- a-SiO₂ with a low mass density, one HF molecule, at one cell's limiting aperture, a ring window of 13 Si and 13 O atoms, centered 2.92 Å from the closest atom of the undeformed glass, nearest contact H–O 2.60 Å: transition-state theory on r²SCAN+rVV10 (remark: not checked against measurements; the glass is a bond-switching model; a lower path may be missing; uncertain by an order of magnitude or more; a real film may be far more permeable) log10 of the permeability in mol/(m s Pa) (that cell's, dilute gas, 200 °C) -11.0, log10 of the permeability in mol/(m s Pa) (that cell's, dilute gas, 400 °C) -11.5, log10 of the permeability in mol/(m s Pa) (that cell's, dilute gas, 900 °C) -11.9
- HfO₂ in space group Pca2₁ (No. 29), on a (011) polar-phase template at 0% epitaxial strain, each phase in its own minimum-energy orientation: r²SCAN+rVV10 volume per cation site 33.10 Å³, mean in-plane stress (positive if tensile) 0.0 GPa
- reaction in water with H₂O and Ge(OH)₃(NHGe(OH)₃) as reactants and Ge(OH)₃(NH₂) and Ge(OH)₄ as products, un-ionized molecules at 1 M in pure water, without explicit solvation: r²SCAN-D4/SMD//B3LYP-D4 (remark: checked against only a few measurements) Gibbs energy of reaction at 25 °C -25.4 kJ/mol
- amorphous oxide with a metal composition of In:Ga:Zn = 3:1:2, O atom (bonded to 2 In and 2 Zn; 2.46 Å from the defect) (the higher in coupling of 2 such) at interstitial H (charge -1; as H on metal; nearest metals In at 1.8 Å, Zn at 1.8 Å, In at 2.8 Å, Zn at 2.8 Å and Zn at 3.0 Å): HSE06 on r²SCAN geometries (remark: such values missed their lab check; a learned potential made the glass; usually not the lowest form at this charge; includes a lasting rearrangement of the glass) quadrupole coupling C_Q of ¹⁷O 3.58 MHz
- amorphous oxide with a metal composition of In:Ga:Zn = 2:1:1, O atom (of a hydroxyl; neighbours In at 2.20 Å (which has 5 O), In at 2.27 Å (6 O), In at 2.42 Å (6 O); H at 0.970 Å; 0.97 Å from the defect) at interstitial H (charge +1; as a hydroxyl; nearest metals In at 2.6 Å, In at 2.7 Å, In at 2.7 Å, Zn at 2.8 Å and Ga at 3.2 Å): r²SCAN (remark: such values missed their lab check; a learned potential made the glass) quadrupole coupling C_Q of ¹⁷O -6.21 MHz, field-gradient asymmetry η 0.84
- H/Si(100) at a coverage of 5.1 nm⁻² (substrate initially bare with p(2×2) buckled dimers), recoil ejection of SiH from the surface, single 9.696 eV recoil event, entire SiH fragment knocked perpendicularly away from the surface, initially held by 3 Si–Si bonds with its Si atom 1.39 Å lower than the highest atom, lateral cell area 1.18 nm², 0 K: r²SCAN molecular dynamics magnetic moment within the SiH's atomic spheres (at 6.84 fs) 0.00 μB, magnetic moment within the SiH's atomic spheres (at 14.16 fs) 0.00 μB, magnetic moment within the SiH's atomic spheres (at 22.79 fs) 0.03 μB, magnetic moment within the SiH's atomic spheres (at 32.39 fs) 0.02 μB, magnetic moment within the SiH's atomic spheres (at 44.21 fs) 0.01 μB, magnetic moment within the SiH's atomic spheres (at 58.69 fs) 0.00 μB
- single adatom of Cu on Mo(110) with one quarter of its top-layer sites taken by Pt: GGA-PBEsol (remark: the same calculation in r2SCAN+rVV10 missed its lab check on metal adatoms; the added element's arrangement is assumed) adsorption energy from the free atom (negative if bound) -3.746 eV
- bare (100) face of TiN, reaction Ru(tmm)(CO)3 → Ru(tmm)(CO)2* + CO* (Ru(tmm)(CO)3 = tricarbonyl(trimethylenemethane)ruthenium) at a full inhibitor layer of ethanethiol (bound by EtSH → C2H5S* + ½ H2; 5.0 per nm²), 1.78 nm² slab cell, gas phase at 10 Pa: transition-state theory on optB88-vdW//r²SCAN+rVV10 (remark: not checked against measurements; a higher saddle may lie on the way; from a constrained structure, not a true saddle; its electronic state is in doubt; with estimated vibrations) log10 of the rate constant of the reaction from the adsorbed state in s⁻¹ (250 °C) -5.8
- Si_Al defect 4.4 Å beneath the Al/Ir-terminated (110) surface of IrAl: RPBE on rescaled rev-vdW-DF2 geometries (remark: the same calculation in rev-vdW-DF2 missed its lab check on pure metals) substitution energy (Si taken from solid Si, Al returned to solid Al) 0.93 eV
- gas-phase reaction GeMe3 → GeMe2 + Me: CCSD(T)//PBE0-D3(BJ) (remark: a structure keeps a stray imaginary mode) bond dissociation enthalpy at 298 K 199.9 kJ/mol
- W on an inner site of N in free-standing monolayer WSi2N4: dielectric-dependent range-separated hybrid r²SCAN (remark: such values missed their lab check) transition level above valence band (+1/0) 0.71 eV, transition level below conduction band (+1/0) 2.55 eV, transition level relative to the vacuum level (+1/0) -5.08 eV, transition level above valence band (0/-1) 2.24 eV, transition level below conduction band (0/-1) 1.02 eV, transition level relative to the vacuum level (0/-1) -3.55 eV
- MnCl + CO dissociation channel of the isolated MnCl(CO) molecule: ωB97M-V//ωB97X-D3(BJ) (remark: not checked against measurements) bond dissociation energy at 0 K 0.60 eV
- CaGePt in Pnma, after r2SCAN structural relaxation, unit cell with b < a < c: GGA-PBEsol product ρλ of resistivity and mean free path (constant mean free path, along a) 23.8 ×10⁻¹⁶ Ω m², product ρλ of resistivity and mean free path (constant mean free path, along b) 14.0 ×10⁻¹⁶ Ω m², product ρλ of resistivity and mean free path (constant mean free path, along c) 17.0 ×10⁻¹⁶ Ω m², product ρλ of resistivity and mean free path (constant mean free path, from the conductivity's mean over directions) 17.4 ×10⁻¹⁶ Ω m²
- two-atom system of uncharged Ne and Cs in free space, lowest electronic state found, unrestricted calculation: scalar-relativistic Hartree-Fock (remark: the basis may hold a barely bound electron too tightly; unlike r2SCAN's) net number of unpaired spins (0.35 Å apart) 3
- shorted SrRuO₃(001)/PbTiO₃(001)/SrRuO₃(001) MFM stack (tetragonal P4mm ferroelectric, SrO electrode termination), 21 cation planes thick, ending in TiO2, cubic perovskite SrRuO3 strained to fit the film, abrupt single-domain model, planes counted from the interface that the polarization points away from: r²SCAN+rVV10 (remark: not checked against measurements) density of states at the Fermi level in cation plane 7 5.1e-07 per eV per cation, density of states at the Fermi level in cation plane 8 1.4e-07 per eV per cation, density of states at the Fermi level in cation plane 9 4.5e-08 per eV per cation, density of states at the Fermi level in cation plane 10 3.9e-08 per eV per cation, density of states at the Fermi level in cation plane 11 6.6e-08 per eV per cation, density of states at the Fermi level in cation plane 12 2.4e-07 per eV per cation
- near-interface O vacancy in Al₂O₃/Al₀.₂₅Ga₀.₇₅N(0001), Al₂O₃/Al₀.₂₅Ga₀.₇₅N interface #2 (N-polar, (0001̄)), 1.1 Å on the amorphous Al₂O₃ side, bonded to 3 Al: HISS (remark: one site in one model; a nearby site is lower; a lower state of another sort isn't counted; the defect moves or rebonds away from this site; a lower structure may be missing; the same calculation in HSE06 missed its lab check) transition level above valence band of Al0.25Ga0.75N (+2/0) 2.12 eV